At the r²SCAN level, Nb3GeO6 (P6322, #182) ((0001) in-plane biaxial strain of +0.8%) shows an a of 5.126 Å, a unit-cell edge length c of 11.74 Å, a D_calc of 5.561 g/cm^3, a ⟨dNN⟩ of 2.127 Å, a shortest O–neighbor distance in the first coordination shell of 2.099 Å and a maximum first-shell O–neighbour separation r_max of 2.481 Å.

At the PET-OMat-S (machine-learned potential) level, Lu6ZnAl5 (Cmmm, #65) shows a V/N of 22 Å^3/atom.

According to PBEsol, Al3GaNPAs2 (Cm, #8) has a formation enthalpy of -0.5 eV/atom.

At the AM05 level, BaIrF6 (R-3m) shows a net spin moment of 0.1 Bohr magnetons per atom.

At the LDA level, C2H4N2Te2 (P21/c, #14) (using the C2H4N2Se2 cell parameters) (remark: doubtful) shows a hole conductivity effective mass (directional harmonic mean) of 0.754 m_e.

At the OFR2 level, CaInAlSe4 (I-4, #82) ((100) in-plane biaxial strain of -2%) (remark: doubtful) shows a hole conductivity effective mass (directional harmonic mean) of 0.617 m_e.

According to r2SCAN+rVV10, NbF4 (I4/mmm, #139) has a V/N of 13 Å^3/atom.

At the PBEsol level, K2Ag2TiSe4 (C222) shows an optical absorption threshold at 10 per micron of 2.075 eV, a reflectance at 589 nm of 30.89 %, a 589 nm refractive index of 3.416, an extinction coefficient k at 589 nm of 0.519, a 193 nm refractive index of 2.097 and an extinction coefficient k at 193 nm of 1.477.